First-principles data

Re5B6 in P63/mmc, dilute Cu dopant
functional: r2SCAN meta-GGA
heat of solution of Cu: 2.35 eV
heat of solution of Cu at saturation: 2.35 eV
change of volume by one atom of Cu: -1.3 Å³

Hf5Ru6Ga2 in I4/mmm, dilute Cu solute
functional: r2SCAN meta-GGA
heat of solution of Cu: 0.70 eV
heat of solution of Cu at saturation: 0.72 eV
change of volume by one atom of Cu: -2.1 Å³
excess of the heat at saturation over that from the element: 0.02 eV

Sc2C3 in I4/mmm, dilute Cu dopant
functional: r2SCAN meta-GGA
heat of solution of Cu: 0.97 eV
heat of solution of Cu at saturation: 0.97 eV
change of volume by one atom of Cu: 9.1 Å³
excess of the heat at saturation over that from the element: 0.00 eV

tetragonal Ta5Si3, dilute Cu dopant
functional: r2SCAN meta-GGA
heat of solution of Cu: 0.64 eV
heat of solution of Cu at saturation: 0.81 eV
change of volume by one atom of Cu: 0.0 Å³
excess of the heat at saturation over that from the element: 0.17 eV

RuOs3 in P-6m2, dilute Cu dopant
functional: r2SCAN meta-GGA
heat of solution of Cu: 1.14 eV
heat of solution of Cu at saturation: 1.14 eV
change of volume by one atom of Cu: -0.9 Å³
excess of the heat at saturation over that from the element: 0.00 eV

XA-type Fe2CoSi, dilute Cu dopant
functional: r2SCAN meta-GGA
heat of solution of Cu: 0.17 eV
heat of solution of Cu at saturation: 0.17 eV
change of volume by one atom of Cu: 3.8 Å³
excess of the heat at saturation over that from the element: 0.00 eV

delta-TiN, dilute Cu dopant
functional: r2SCAN meta-GGA
heat of solution of Cu: 1.72 eV
heat of solution of Cu at saturation: 1.72 eV
change of volume by one atom of Cu: 0.4 Å³
excess of the heat at saturation over that from the element: 0.00 eV

WMo2C3 in P63/mmc, dilute Cu dopant
functional: r2SCAN meta-GGA
heat of solution of Cu: 0.59 eV
heat of solution of Cu at saturation: 0.59 eV
change of volume by one atom of Cu: -3.6 Å³
excess of the heat at saturation over that from the element: 0.00 eV

LaB2C2 in P4/mbm, dilute Cu dopant
functional: r2SCAN meta-GGA
heat of solution of Cu: 2.44 eV
heat of solution of Cu at saturation: 2.46 eV
change of volume by one atom of Cu: 13.2 Å³
excess of the heat at saturation over that from the element: 0.02 eV

CuAl2-type Cr2B, dilute Cu dopant
functional: r2SCAN meta-GGA
heat of solution of Cu: 1.20 eV
heat of solution of Cu at saturation: 1.20 eV
change of volume by one atom of Cu: 0.6 Å³
excess of the heat at saturation over that from the element: 0.00 eV

W4Re in I4/m, dilute Cu solute
functional: r2SCAN meta-GGA
heat of solution of Cu: 0.93 eV
heat of solution of Cu at saturation: 0.93 eV
change of volume by one atom of Cu: -3.1 Å³
excess of the heat at saturation over that from the element: 0.00 eV

sigma-W2Os, dilute Cu dopant
functional: r2SCAN meta-GGA
heat of solution of Cu: 0.78 eV
heat of solution of Cu at saturation: 0.78 eV
change of volume by one atom of Cu: -3.1 Å³
excess of the heat at saturation over that from the element: 0.00 eV

W3Co2C in P4132, dilute Cu dopant
functional: r2SCAN meta-GGA
heat of solution of Cu: -0.05 eV
heat of solution of Cu at saturation: -0.05 eV
change of volume by one atom of Cu: 1.0 Å³
excess of the heat at saturation over that from the element: 0.00 eV

Ti2CN in P4/mmm, dilute Cu solute
functional: r2SCAN meta-GGA
heat of solution of Cu: 2.97 eV
heat of solution of Cu at saturation: 2.97 eV
change of volume by one atom of Cu: 8.8 Å³
excess of the heat at saturation over that from the element: 0.00 eV